Calculated properties

With r2SCAN on HSE06 geometries, we obtain for Ni at the Al position in wurtzite AlN (charge 0, spin 3/2, about C3v symmetry, nucleus: N with 3 Al at 1.88 Å and 1 Ni at 1.95 Å, 1.95 Å from the atom with the most spin, mean of 4 alike) (remark: in a test radical the isotropic part was over 25% off the all-electron value) an isotropic ¹⁴N hyperfine coupling a of 9.62 MHz and an axial ¹⁴N hyperfine coupling b (A∥ = a + 2b) of 2.72 MHz. With r2SCAN on HSE06 geometries, we obtain for a complex of Be at the B position and Al at the B position in h-BN (space group P6₃/mmc) (at the measured lattice, charge +1, spin 1, about C1 symmetry, nucleus: N with 1 B at 1.42 Å, 1 Be at 1.58 Å and 1 Al at 1.79 Å, with the most spin) (remark: in a test radical the isotropic part was over 25% off the all-electron value) an isotropic ¹⁴N hyperfine coupling a of 19.3 MHz and an axial ¹⁴N hyperfine coupling b (A∥ = a + 2b) of 16.6 MHz.